Computed values

β-Si3N4(0001) with 6.0 NH2/nm² and 6.0 NH/nm², band of the bend of NH bonded to two Si (the 3rd highest in wavenumber of 3 such; one mode per cell) at the reacting site after the step N-H* + SiMe3Cl → N-SiMe2Cl* + CH4, 1.5 nm² surface cell | DFT-PBEsol (remark: not checked against measurements; the product may have lower forms) | infrared intensity (per cell, field normal to the surface): 0.6 km/mol
a-In-Ga-O (cation ratio In:Ga = 1:5), O atom (bonded to 3 Ga; to 4 Ga without the defect; 2.93 Å from the defect) at an O vacancy holding two H (charge +2; as one H on metal and a hydroxyl; the missing O was bonded to 3 Ga; nearest metals Ga at 1.8 Å, Ga at 2.1 Å, Ga at 2.1 Å, Ga at 3.1 Å and Ga at 3.6 Å) | HSE06 on r²SCAN geometries (remark: such values missed their lab check; a learned potential made the glass) | quadrupole coupling C_Q of ¹⁷O: 5.72 MHz
a-SiO2 between two TiN(001) contacts (1.7 extra O/nm²), O atom (bonded to 1 Si at 1.62 Å, 1 Al at 1.82 Å and 1 Ti at 2.23 Å; bonded to the added Al; 2.2 Å into the amorphous SiO2 from the electrode's outer plane) at Al on N's site (2.0 Å into the amorphous SiO2 from the electrode's outer plane) in a stack | PBEsol ΔSCF on r²SCAN geometries (remark: atoms' shifts narrowly missed their lab check; one small model of the interface; atoms move off their sites; the oxide's binding energies are probably too high) | core-level O 1s binding energy (from the Fermi level, calibrated to one measured line): 531.99 eV
Ru (P63/mmc), F-O pair (F off-centre on a vacant Ru site and interstitial O), 96-site supercell, 3.32 Å apart, sharing no host neighbours, F beside 3 Ru, O beside 4 Ru | DFT (r2SCAN) (remark: not checked against measurements; may include binding to the vacancy beside F; the interaction reaches far, so further shells and periodic images may matter) | binding energy (positive if they attract): 0.132 eV
HfZrO4 (Pc), Sr on Hf's site next to Ti on Hf's site, polar orthorhombic phase, Hf and Zr in alternate (001) planes, charge -2 | DFT (r2SCAN) (remark: such values missed their lab check) | initial-state O 1s binding-energy shift from the perfect crystal (one atom 1.0 Å from the defect's centre): -0.04 eV | initial-state O 1s binding-energy shift from the perfect crystal (one atom 2.3 Å from the defect's centre): -0.63 eV | initial-state O 1s binding-energy shift from the perfect crystal (one atom 2.5 Å from the defect's centre, the lower in value of 2 sorts there): -0.23 eV | initial-state O 1s binding-energy shift from the perfect crystal (one atom 2.5 Å from the defect's centre, the higher in value of 2 sorts there): -0.04 eV | initial-state O 1s binding-energy shift from the perfect crystal (one atom 2.6 Å from the defect's centre): -0.83 eV | initial-state O 1s binding-energy shift from the perfect crystal (one atom 2.8 Å from the defect's centre): -0.64 eV
α-GaN, beryllium on the gallium site, charge 0, spin 1/2, about C3v symmetry, nucleus: Ga with 4 N at 1.94 to 1.95 Å, 4.37 Å from the atom with the most spin, mean of 6 alike | r²SCAN on HSE06 geometries (remark: the isotropic part lacks core polarization; in a test radical the isotropic part was over 25% off the all-electron value) | isotropic ⁶⁹Ga hyperfine coupling a: -8.73 MHz | axial ⁶⁹Ga hyperfine coupling b (A∥ = a + 2b): 0.85 MHz
aqueous cleavage of the Ge-H bond of Ge(GeH3)3-H (a cluster model of germanium) by F⁻ with NH4⁺, adduct-free direct pathway, 1 M etchant as a preformed complex, 3 added explicit waters | PBE0-D3(BJ)/SMD//B3LYP-D4 (remark: this method missed its lab check; the change with temperature is unreliable; ωB97M-V's barriers for Ge and SiGe are far above those from measured etch rates) | log10 of the Eyring rate per bond in s⁻¹ (80 °C, 1 mol/L of preassociated etchant): -9.9
the aqueous oxidation of the Si-Si bond of SiF3-SiH(SiH3)2 (a cluster model of silicon) by peracetic acid, 3 further explicit waters, etchant at 1 mol/L, multistep oxidation | r²SCAN-D4/SMD//B3LYP-D4 (remark: this method missed its lab check) | Gibbs energy of the reactant complex relative to the separated reactants (25 °C): 24.9 kJ/mol | Gibbs energy of the first transition state relative to the separated reactants (Si-O forms and H transfer, 25 °C): 23.3 kJ/mol | Gibbs energy of the intermediate relative to the separated reactants (adduct, 25 °C): 7.1 kJ/mol | Gibbs energy of the second transition state relative to the separated reactants (2 Si-O bonds form, Si-Si breaks and O-O breaks, 25 °C): 5.5 kJ/mol | Gibbs energy of the product complex relative to the separated reactants (25 °C): -499.1 kJ/mol
single Rh adatom on the Au(111) surface | transition-state theory on PBEsol with r²SCAN+rVV10's prefactor (remark: the same calculation in r2SCAN+rVV10 missed its lab check on barriers; functionals disagree on its spin) | rate per path of hopping in the easiest direction (25 °C): 9.4e+09 s⁻¹ | rate per path of hopping in the easiest direction (100 °C): 2.9e+10 s⁻¹ | rate per path of hopping in the easiest direction (250 °C): 1e+11 s⁻¹
baddeleyite-type HfO2, copper interstitial complexed with aluminum on the hafnium site, charge -1, spin 1/2, about C1 symmetry, nucleus: Hf with 7 O at 2.07 to 2.26 Å and 1 Cu at 2.71 Å, 2.71 Å from the atom with the most spin | r²SCAN on HSE06 geometries (remark: this charge is never the stable one) | net spin on the atom (in its Voronoi cell): 0.110 electrons
hexagonal La2O3 (P-3m1), F on O's site next to Si on La's site, charge +2, at a 6-fold site of O, Cs symmetry, local vibrational mode: the 2nd highest of 4 | DFT (r2SCAN) | share of the mode's kinetic energy (on the defect's Si): 0.47 | share of the mode's kinetic energy (on an O 1.65 Å from the defect's Si, the highest in share of 3 such): 0.33 | share of the mode's kinetic energy (on an O 1.65 Å from the defect's Si, the 2nd highest in share of 3 such): 0.15 | share of the mode's kinetic energy (on an O 1.65 Å from the defect's Si, the 3rd highest in share of 3 such): 0.03 | angle of the motion from the c axis (for the defect's Si): 89 degrees
gas-phase dissociative ionization e⁻ + InCpCl2 → InCpCl + Cl⁺ + 2 e⁻ | CCSD(T)//ωB97X-D3(BJ) (remark: not checked against measurements) | thermochemical threshold energy at 0 K: 16.55 eV
Nb (Im-3m, no. 229), solute Hf atoms | DFT (r2SCAN) (remark: this method missed its lab check on differences between solutes) | equilibrium activation energy of diffusion by vacancies, from its most stable site: 3.08 eV
Rh(111) (clean surface), surface Rh atom (bonded to 9 Rh, and to W of the adsorbate; 0.2 Å above the adsorbate-free surface's top heavy atom) beside the adsorbed product of the step WF5* → WF4* + F* (earlier: WF6 dissociates at its bond to F), at a coverage of 1.01/nm² | r²SCAN on r²SCAN+rVV10 geometries (remark: the product may have lower forms) | Bader charge of Rh (ground state): -0.32 e | Bader charge of Rh (with the core hole, counting its charge): -0.42 e
gas-phase abstraction from SiF4 by GeH3 to form SiF3 and GeH3F | PBE0-D3(BJ)//ωB97X-D3(BJ) (remark: the same calculation in ωB97M-V missed its lab check on activation energies) | activation enthalpy at 298 K (from separated reactants, doublet path): 147.7 kJ/mol
the gas-phase ligand exchange MoOCl4 + In(CH3)3 → MoO(CH3)Cl3 + In(CH3)2Cl | transition-state theory with Eckart tunneling on ωB97M-V//ωB97X-D3(BJ) (remark: not checked against measurements; part of the path wasn't followed, so the barrier may be higher; overstated, as the saddle lies below the reactants) | log10 of the rate constant in cm³ molecule⁻¹ s⁻¹ (100 °C, high-pressure limit): -14.2 | log10 of the rate constant in cm³ molecule⁻¹ s⁻¹ (200 °C, high-pressure limit): -14.6 | log10 of the rate constant in cm³ molecule⁻¹ s⁻¹ (300 °C, high-pressure limit): -14.8 | log10 of the rate constant in cm³ molecule⁻¹ s⁻¹ (400 °C, high-pressure limit): -15.0
Co1 Si2 (Fm-3m, no. 225), single additional Sb atom, kick-out configuration on an Si site | DFT (r2SCAN) (remark: probably only metastable against splitting into two defects) | distance from the Sb defect atom to the nearest Si site of the perfect lattice: 0.06 Å
GaN with dual cation substitution by Ca (4.17%) and Sn (4.17%) in the layered-hexagonal (h-BN-type) phase, layers held planar, fully relaxed, single Ga44Ca2Sn2N48 SQS | r²SCAN+rVV10 | mean Bader charge of Ga: 1.70 e | mean Bader charge of Ca: 1.42 e | mean Bader charge of Sn: 2.15 e | mean Bader charge of N: -1.70 e
In-Ga-Zn oxide (amorphous, 3:2:1 metal atomic ratio), In atom (neighbours O at 2.10, 2.12, 2.14, 2.15 and 2.18 Å; nearest metal Zn at 3.10 Å; 4.58 Å from the defect) at an O vacancy with one H 3.3 Å away (charge 0; as H on metal; the missing O was bonded to 1 Ga and 3 Zn; the metals nearest to the vacant site are Ga at 1.7 Å, In at 1.9 Å, Zn at 2.2 Å, Ga at 3.3 Å and In at 3.8 Å) | LAK on r²SCAN geometries (remark: not checked against measurements; a learned potential made the glass; the isotropic part lacks core polarization; this form is never the stable one in HSE06) | isotropic ¹¹⁵In hyperfine coupling: 68.9 MHz | principal ¹¹⁵In hyperfine value (smallest in size): 66.0 MHz | principal ¹¹⁵In hyperfine value (middle in size): 66.4 MHz | principal ¹¹⁵In hyperfine value (largest in size): 74.2 MHz
Pt/a-Al2O3/Pt junction with (111)-oriented electrodes, O atom (bonded to 3 Al at 1.83 to 1.91 Å; 4.1 Å into the amorphous Al2O3 from the electrode's outer plane) in a stack | PBEsol ΔSCF on r²SCAN geometries (remark: atoms' shifts narrowly missed their lab check; one small model of the interface; the oxide's binding energies are probably too high) | core-level O 1s binding energy (from the Fermi level, calibrated to one measured line): 530.05 eV
Mo1 N1 (Pnma, no. 62), tantalum on the molybdenum site, rich limits from the elemental reference phases or the onset of spontaneous vacancy formation, neglecting secondary compound phases | RPBE on r²SCAN geometries (remark: not checked against measurements; the perfect host can distort, which makes this less sure) | solution energy (Mo-rich, Ta from bulk Ta): -1.07 eV | solution energy (N-rich, Ta from bulk Ta): -1.51 eV
the transition state in the aqueous cleavage of the In-O bond of In(OH)2(H2O)-OZn(OH)(H2O)2 (a cluster model of an oxide of In, Ga, Zn or Sn, such as IGZO or ITO) by acid hydrolysis with H3O⁺, 3 further explicit waters, etchant at 1 mol/L, hydrolysis; at this point: In-O breaks and H transfer | ωB97M-V/SMD//B3LYP-D4 | In-O Wiberg bond order (bond to the leaving group): 0.10 | intrinsic atomic orbital charge on the central In: 1.59 e | intrinsic atomic orbital charge on the leaving O: -1.04 e
In-Ga-Zn oxide (amorphous, 2:1:3 metal atomic ratio), O atom (bonded to 2 In and 1 Ga; 2.86 Å from the defect) at an O vacancy holding two H (charge 0; as two H on metals; the missing O was bonded to 3 In and 1 Zn; nearest metals In at 2.0 Å, In at 2.1 Å, Zn at 2.5 Å, In at 2.6 Å and Zn at 3.2 Å) | HSE06 on r²SCAN geometries (remark: such values missed their lab check; a learned potential made the glass) | quadrupole coupling C_Q of ¹⁷O: 4.64 MHz
encounter complex for gas-phase conversion of WO(CH3)2F2 and Al(CH3)3 into WO(CH3)3F and Al(CH3)2F by ligand exchange, multiplicity: singlet | r²SCAN-D4//ωB97X-D3(BJ) (remark: not checked against measurements) | enthalpy at 298 K relative to the separated reactants: -60.8 kJ/mol
baddeleyite (ZrO2), magnesium on the zirconium site complexed with carbon on the oxygen site, charge -1, spin 1/2, on the O site with 3 Zr at a mean 2.09 Å, about C1 symmetry, nucleus: Zr with 6 O at 2.05 to 2.29 Å and 1 C at 2.61 Å, 2.61 Å from the atom with the most spin | r²SCAN on HSE06 geometries (remark: this charge is never the stable one; the isotropic part lacks core polarization; in a test radical the isotropic part was over 25% off the all-electron value) | axial ⁹¹Zr hyperfine coupling b (A∥ = a + 2b): -8.97 MHz
amorphous In-Ga-Zn oxide (In:Ga:Zn = 4:1:1), In atom (bonded to 6 O at 2.09 to 2.26 Å), defect-free, quenched sample 6 | DFT (r2SCAN) (remark: such values missed their lab check, which had only other elements; a learned potential made the glass; the sign means little, as η is near 1) | quadrupole coupling C_Q of ¹¹⁵In: -141 MHz | field-gradient asymmetry η: 0.96
gas-phase protolysis TaHCp2(OH)2 + H2O → TaCp2(OH)3 + H2 | transition-state theory with Eckart tunneling on PW6B95-D3(BJ)//ωB97X-D3(BJ) (remark: the same calculation in ωB97M-V missed its lab check on rates) | log10 of the rate constant in cm³ molecule⁻¹ s⁻¹ (100 °C, high-pressure limit): -25.2 | log10 of the rate constant in cm³ molecule⁻¹ s⁻¹ (200 °C, high-pressure limit): -22.7 | log10 of the rate constant in cm³ molecule⁻¹ s⁻¹ (300 °C, high-pressure limit): -21.1 | log10 of the rate constant in cm³ molecule⁻¹ s⁻¹ (400 °C, high-pressure limit): -19.8
VN (P-6m2), Os migration by the vacancy mechanism, on N's site, paired with a vacancy of N | RPBE on r²SCAN geometries (remark: the same calculation in r2SCAN missed its lab check) | activation energy of diffusion at a fixed vacancy concentration: 1.82 eV
ZnTe (F-43m) with Na on 3.12% of the Zn sites (5.6×10²⁰ cm⁻³), periodic array of neutral dopants, at the undoped r2SCAN+rVV10 lattice, no spin-orbit coupling | LAK on r²SCAN geometries (remark: not checked against measurements) | Fermi level below the valence band edge (undoped host with as many holes in jellium): 0.161 eV
a-Ga-Zn-O (cation ratio Ga:Zn = 5:1), Ga atom (neighbours O at 1.84, 1.85 and 1.86 Å; H at 1.58 Å; nearest metal Ga at 3.00 Å; 1.58 Å from the defect) at interstitial H (charge -1; as H on metal; nearest metals Ga at 1.6 Å, Zn at 1.9 Å, Ga at 3.0 Å, Ga at 3.2 Å and Ga at 3.2 Å) | LAK ΔSCF on r²SCAN geometries (remark: not checked against measurements; a learned potential made the glass; usually not the lowest form at this charge; without the cell's charged background, about 0.2 eV higher per unit of positive charge) | core-level Ga 2p binding-energy shift (relative to its element's mean in the defect-free film): 0.29 eV
α-cristobalite SiO2(101) surface with 4.9 single silanol groups per nm², band of the symmetric Mo-Cl stretch of Cl bonded to Mo (mixed with the skeletal bend at Mo bonded to two Cl, N and two O; one mode per cell) at the reacting site after the step O-MoOCl3* + NH3 → O-MoOCl2(NH2)* + HCl (earlier: MoOCl4 binds at O-H and loses Cl as HCl), 1.6 nm² surface cell | rev-vdW-DF2 (remark: not checked against measurements; the product may have lower forms; less sure, as it couples to atoms that were held) | infrared intensity (per cell, field normal to the surface): 0.8 km/mol
Si-O bond breaking by HF + H3O⁺ (aqueous, SiO_xN_y cluster model Si(OH)3-OSi(NH2)3), 3 extra explicit H2O, [preassociated etchant] = 1 M, associative mechanism | r²SCAN-D4/SMD//B3LYP-D4 (remark: this method missed its lab check) | Gibbs energy barrier at 25 °C (largest rise from the reactants or any minimum reached first): 34.8 kJ/mol | log10 of the Eyring rate per bond in s⁻¹ (25 °C, 1 mol/L of preassociated etchant): 6.7